Computed values

amorphous InZnO_x (In/Zn = 1/2), In atom (neighbours O at 2.09, 2.16, 2.17 and 2.17 Å; nearest metal Zn at 2.99 Å; 1.67 Å from the defect) with the most spin in its sphere at an O vacancy (charge +1; the missing O was bonded to 2 In and 2 Zn; nearest metals In at 1.7 Å, Zn at 2.2 Å, Zn at 2.5 Å, In at 2.6 Å and Zn at 2.9 Å); r2SCAN (remark: not checked against measurements; a learned potential made the glass; it may ionize in a larger cell; this method's Ga and In couplings were 30 to 70% too small in two measured radicals; the isotropic part lacks core polarization; this form is never the stable one in HSE06); isotropic ¹¹⁵In hyperfine coupling: 2645 MHz; principal ¹¹⁵In hyperfine value (smallest in size): 2559 MHz; principal ¹¹⁵In hyperfine value (middle in size): 2561 MHz; principal ¹¹⁵In hyperfine value (largest in size): 2814 MHz
am-InGaZnO4, In atom (neighbours O at 2.11, 2.13, 2.19, 2.24 and 2.32 Å; nearest metal Zn at 3.11 Å; 4.28 Å from the defect) at an O vacancy (charge +1; the missing O was bonded to 1 In, 1 Ga and 1 Zn; nearest metals Ga at 1.7 Å, Zn at 2.1 Å, In at 2.4 Å, Zn at 3.0 Å and Ga at 3.5 Å); LAK on r2SCAN geometries (remark: not checked against measurements; a learned potential made the glass; the isotropic part lacks core polarization; this form is never the stable one in HSE06); isotropic ¹¹⁵In hyperfine coupling: 54.2 MHz; principal ¹¹⁵In hyperfine value (smallest in size): 53.1 MHz; principal ¹¹⁵In hyperfine value (middle in size): 53.5 MHz; principal ¹¹⁵In hyperfine value (largest in size): 56.1 MHz
amorphous multicomponent oxide with In, Ga and Zn cations in a mole ratio of 3:1:1, In atom (neighbours O at 2.08, 2.13, 2.19, 2.22, 2.27 and 2.40 Å; nearest metal Ga at 3.08 Å; 4.6 Å from the defect) at an O vacancy holding two H (charge +1; as two H on metals; the missing O was bonded to 1 In and 3 Zn; nearest metals Zn at 2.0 Å, Zn at 2.1 Å, In at 2.2 Å, Zn at 2.8 Å and Zn at 3.3 Å); r2SCAN (remark: a learned potential made the glass; the structure isn't a minimum in HSE06; this method's Ga and In couplings were 30 to 70% too small in two measured radicals; the isotropic part lacks core polarization; this form is never the stable one in HSE06); isotropic ¹¹⁵In hyperfine coupling: -39.6 MHz; principal ¹¹⁵In hyperfine value (smallest in size): -37.2 MHz; principal ¹¹⁵In hyperfine value (middle in size): -40.5 MHz; principal ¹¹⁵In hyperfine value (largest in size): -41.2 MHz
amorphous multicomponent oxide with In, Ga and Zn cations in a mole ratio of 1:1:2, In atom (neighbours O at 2.04, 2.12, 2.20 and 2.27 Å; nearest metal Zn at 2.99 Å; 2.3 Å from the defect) with the most spin in its sphere at an O vacancy (charge +1; the missing O was bonded to 1 In and 2 Zn; nearest metals Zn at 2.0 Å, Zn at 2.3 Å, In at 2.3 Å, Ga at 3.3 Å and Ga at 3.5 Å); r2SCAN (remark: not checked against measurements; a learned potential made the glass; it may ionize in a larger cell; this method's Ga and In couplings were 30 to 70% too small in two measured radicals; the isotropic part lacks core polarization; this form is never the stable one in HSE06); isotropic ¹¹⁵In hyperfine coupling: 2278 MHz; principal ¹¹⁵In hyperfine value (smallest in size): 2239 MHz; principal ¹¹⁵In hyperfine value (middle in size): 2243 MHz; principal ¹¹⁵In hyperfine value (largest in size): 2351 MHz
amorphous multicomponent oxide with In, Ga and Zn cations in a mole ratio of 5:1:6, In atom (neighbours O at 2.03, 2.04, 2.14, 2.26 and 2.33 Å; nearest metal Zn at 2.93 Å; 2.46 Å from the defect) at an O vacancy holding one H (charge 0; as H on metal; the missing O was bonded to 3 In and 1 Zn; nearest metals Zn at 1.9 Å, In at 2.5 Å, Zn at 2.6 Å, In at 2.6 Å and In at 2.8 Å); LAK on r2SCAN geometries (remark: not checked against measurements; a learned potential made the glass; the structure isn't a minimum in HSE06; it may ionize in a larger cell; the isotropic part lacks core polarization; this form is never the stable one in HSE06); isotropic ¹¹⁵In hyperfine coupling: 197 MHz; principal ¹¹⁵In hyperfine value (smallest in size): 193 MHz; principal ¹¹⁵In hyperfine value (middle in size): 194 MHz; principal ¹¹⁵In hyperfine value (largest in size): 205 MHz
amorphous multicomponent oxide with In, Ga and Zn cations in a mole ratio of 1:2:1, In atom (neighbours O at 2.07, 2.11, 2.13, 2.16 and 2.20 Å; nearest metal Zn at 2.97 Å; 4.69 Å from the defect) at an O vacancy (charge +1; the missing O was bonded to 2 Ga and 1 Zn; nearest metals Zn at 1.8 Å, Ga at 1.8 Å, Ga at 2.9 Å, Ga at 3.2 Å and Ga at 3.2 Å); HSE06 on r2SCAN geometries (remark: not checked against measurements; a learned potential made the glass; this method's Ga and In couplings were 30 to 70% too small in two measured radicals; the isotropic part lacks core polarization; this form is never the stable one in HSE06); isotropic ¹¹⁵In hyperfine coupling: 52.4 MHz; principal ¹¹⁵In hyperfine value (smallest in size): 49.3 MHz; principal ¹¹⁵In hyperfine value (middle in size): 49.6 MHz; principal ¹¹⁵In hyperfine value (largest in size): 58.3 MHz
amorphous multicomponent oxide with In, Ga and Zn cations in a mole ratio of 3:1:2, In atom (neighbours O at 2.08, 2.09, 2.12, 2.19 and 2.33 Å; nearest metal Ga at 3.15 Å; 2.22 Å from the defect) at an O vacancy (charge +1; the missing O was bonded to 4 In; nearest metals In at 1.9 Å, In at 2.2 Å, In at 2.3 Å, In at 2.4 Å and Ga at 3.4 Å); r2SCAN (remark: not checked against measurements; a learned potential made the glass; it may ionize in a larger cell; this method's Ga and In couplings were 30 to 70% too small in two measured radicals; the isotropic part lacks core polarization); isotropic ¹¹⁵In hyperfine coupling: 108 MHz; principal ¹¹⁵In hyperfine value (smallest in size): 102 MHz; principal ¹¹⁵In hyperfine value (middle in size): 105 MHz; principal ¹¹⁵In hyperfine value (largest in size): 116 MHz